DFT results

DFT-r2SCAN gives MnNi2Pt in I-4m2 a Mn 3d orbital occupancy per atom of 5.6, an occupied Mn 3d band center relative to the Fermi level of -2.96 eV, a Ni 3d orbital occupancy per atom of 8.8, an occupied Ni 3d band center relative to the Fermi level of -1.85 eV, a Pt 5d orbital occupancy per atom of 9.0 and an occupied Pt 5d band center relative to the Fermi level of -3.95 eV.